Simulation summary

## NaCaLuH₆ (P-6, #174), +1.6% biaxial strain in the (11-20) plane
PBEsol results
strain energy per atom: 1.698 meV/atom
average in-plane stress (tensile positive): 1.909 GPa

## FeMn₃Ni₃ (R3m, #160), +1.6% uniaxial strain along [0001], other dimensions held
MEAM (force field) results
strain energy per atom: 2.288 meV/atom
longitudinal stress in uniaxial tension (+) or compression (−): 3.825 GPa

## famatinite-type Cu₃SbSe₄, -0.75% biaxial strain in the (110) plane
PET-OMAD-S (machine-learned potential) results
strain energy per atom: 0.678 meV/atom
average in-plane stress (tensile positive): -0.660 GPa

## ordered Pd₅Se₀.₅S₃.₅ (P1, #1), +1% uniaxial strain along [010]
PET-OMat-S (machine-learned potential) results
strain energy per atom: 0.341 meV/atom
longitudinal stress in uniaxial tension (+) or compression (−): 0.664 GPa

## ordered RbTe₀.₅Se₀.₅S₂ (P1, #1), +2.4% uniaxial strain along [001]
PBEsol results
strain energy per atom: 0.603 meV/atom
longitudinal stress in uniaxial tension (+) or compression (−): 0.254 GPa

## ordered Sn₀.₅Si₀.₁₂₅Ge₀.₃₇₅ (R3m, #160), -0.75% uniaxial strain along [0001]
MACE-MPA-0 (machine-learned potential) results
strain energy per atom: 0.331 meV/atom
longitudinal stress in uniaxial tension (+) or compression (−): -0.498 GPa

## SrAgAl₃Ga₃ (P4mm, #99), -1% biaxial strain in the (100) plane
PET-OMAD-S (machine-learned potential) results
strain energy per atom: 1.396 meV/atom
average in-plane stress (tensile positive): -1.160 GPa

## Sc₄As₂SbSe (P2/m, #10), +2.4% biaxial strain in the (001) plane
PET-OMat-S (machine-learned potential) results
strain energy per atom: 9.605 meV/atom
average in-plane stress (tensile positive): 2.908 GPa

## Mg₂PbCl₆ (P-31m, #162), +1.5% biaxial strain in the (0001) plane
PET-OMAD-S (machine-learned potential) results
strain energy per atom: 2.020 meV/atom
average in-plane stress (tensile positive): 0.859 GPa

## YAlGeO₅ (Pbam, #55), +1.5% biaxial strain in the (010) plane
PBEsol results
strain energy per atom: 4.840 meV/atom
average in-plane stress (tensile positive): 4.850 GPa

## SiO2 (Cc), +1.5% shear strain between [010] and [001]
Tersoff (force field) results
strain energy per atom: 0.287 meV/atom
stress in shear: 0.386 GPa

## KSrCO₃F (P-6m2, #187), -2% biaxial strain in the (0001) plane
WC results
strain energy per atom: 5.046 meV/atom
average in-plane stress (tensile positive): -2.675 GPa